{"formula": "aluminium nitride", "case": "complex formed by Hf substituting for Al and O substituting for N, charge -2, C1 symmetry, atom: the defect's O, with 3 Al and 1 Hf as neighbours", "xc": "HSE06 at r²SCAN's lattice", "highest local vibrational mode (LVM) frequency with only this atom allowed to move (72-site supercell, single-k-point sampling) [cm-1]": 667}
{"formula": "BN", "sg": "F-43m", "case": "C on N's site next to interstitial H, charge 0, Cs symmetry, atom: the defect's H, with 1 C and 2 B as neighbours", "xc": "r²SCAN", "highest local vibrational mode (LVM) frequency with only this atom allowed to move [cm-1]": 3117, "single-atom vibrational frequency along the axis of intermediate stiffness with all other atoms frozen [cm-1]": 1620, "Einstein wavenumber along the softest principal axis (all other atoms fixed) [cm-1]": 464}
{"formula": "baddeleyite-type hafnium dioxide", "case": "complex formed by Ta substituting for Hf and interstitial H, charge -1, C1 symmetry, atom: the defect's H, with 1 Ta, 3 O and 1 Hf as neighbours", "xc": "r²SCAN", "highest local vibrational mode (LVM) frequency with only this atom allowed to move [cm-1]": 1761, "single-atom vibrational frequency along the axis of intermediate stiffness with all other atoms frozen [cm-1]": 1273, "Einstein wavenumber along the softest principal axis (all other atoms fixed) [cm-1]": 941}
{"formula": "C", "sg": "Fd-3m", "case": "N on C's site next to a vacancy of C, charge +1, C3v symmetry, atom: the defect's N, with 3 C as neighbours", "xc": "PBEsol at r²SCAN's lattice", "highest local vibrational mode (LVM) frequency with only this atom allowed to move [cm-1]": 903}